Computed values

formula	symmetry	theory	result
LiBi3O4Cl2	Amm2	r²SCAN	mh* (∥ b) 1.1 m₀; a-axis hole effective mass 2.4 m₀; hole effective mass along c 5.5 m₀
Ba3Sc2TeO9	P63mc	r²SCAN	in-plane (ab) hole effective mass 2.0 m₀; hole effective mass along c 4.3 m₀
Rb3Tm2BiS6	C2/m	r2SCAN+rVV10	a-axis hole effective mass 0.95 m₀; mh* (∥ b) 1.1 m₀; effective hole mass along the ab-plane normal 13 m₀
Mg2TeS	R3m	r2SCAN+rVV10	in-plane (ab) hole effective mass 0.64 m₀; hole effective mass along c 25 m₀
RbAgZrTe2S	P21/m	r2SCAN+rVV10	mh* (∥ b) 0.23 m₀; effective hole mass mh parallel to [101] 0.69 m₀; hole effective mass along a direction 10° from [10−1] 7.5 m₀
Ag3RuF7	Cm	r²SCAN	effective hole mass along a direction 4° from the a axis 3.4 m₀; mh* (∥ b) 4.2 m₀; hole effective mass at 4° from the normal to the ab plane 20 m₀
CoFeGe2O6	C2/c	r2SCAN+U	hole effective mass along c 5.2 m₀
SrGe2O5	C2/c	r²SCAN	hole effective mass at 2° from the c axis 2.2 m₀; valence-band hole effective mass at an angle of 2° to the reciprocal axis a* 3.4 m₀; mh* (∥ b) 8.9 m₀
ScSbO3	C2/c	r²SCAN	a-axis hole effective mass 2.1 m₀; effective hole mass along the ab-plane normal 3.6 m₀; mh* (∥ b) 4.3 m₀
CsHgF6	C2/m	r²SCAN	hole effective mass at 9° from the normal to the ab plane 6.7 m₀; mh* (∥ b) 16 m₀
RbCoHfS3	P21/m	r²SCAN	mh* (∥ b) 1.9 m₀; hole effective mass along a direction 11° from [101] 10 m₀; hole effective mass along a direction 7° from [10−1] 23 m₀
Tl3TbY2Te6	C2/m	r2SCAN+rVV10	effective hole mass along the ab-plane normal 0.16 m₀; a-axis hole effective mass 0.27 m₀; mh* (∥ b) 0.27 m₀
CsK4Cl5	Immm	r2SCAN+rVV10	mh* (∥ b) 0.45 m₀; a-axis hole effective mass 38 m₀
MoTe3	P21/c	r2SCAN+rVV10	hole effective mass at 2° from the c axis 1.4 m₀; mh* (∥ b) 2.1 m₀; valence-band hole effective mass at an angle of 2° to the reciprocal axis a* 12 m₀
ScAl2B28	P1	r²SCAN	hole effective mass along a direction 5° from [1−1−1] 1.2 m₀; hole effective mass along a direction 18° from [110] 2.4 m₀; hole effective mass along a direction 8° from [101] 4.8 m₀
C13H10N2O	P21	r2SCAN+rVV10	valence-band hole effective mass at an angle of 2° to the reciprocal axis a* 2.1 m₀; mh* (∥ b) 3.2 m₀; hole effective mass at 2° from the c axis 26 m₀
Tl2MnSnSe4	I-42m	r2SCAN+rVV10	in-plane (ab) hole effective mass 0.44 m₀; hole effective mass along c 2.5 m₀
C18H22CuN4O6	P-1	r2SCAN+rVV10	hole effective mass at 18° from the normal to the ab plane 40 m₀
Cu3(PO4)2	P-1	r²SCAN	effective hole mass along a direction 2° from the a axis 1.3 m₀; hole effective mass mh* at 17° from the b* axis 4.8 m₀
C22H26N4O2S2	P-1	r2SCAN+rVV10	effective hole mass along a direction 8° from the a axis 14 m₀
BaCuSb	I41md	r2SCAN+rVV10	in-plane (ab) hole effective mass 1.1 m₀; hole effective mass along c 0.22 m₀
AgW3O9F	Cc	r²SCAN	hole effective mass at 19° from the c axis 3.9 m₀; mh* (∥ b) 5.1 m₀; valence-band hole effective mass at an angle of 19° to the reciprocal axis a* 7.4 m₀
Cs3B3O4(OH)4·2H2O	Cmc21	r²SCAN	hole effective mass along c 3.0 m₀; a-axis hole effective mass 14 m₀; mh* (∥ b) 20 m₀
Mn3B7O13F	R3c	r2SCAN+U	in-plane (ab) hole effective mass 17 m₀; hole effective mass along c 40 m₀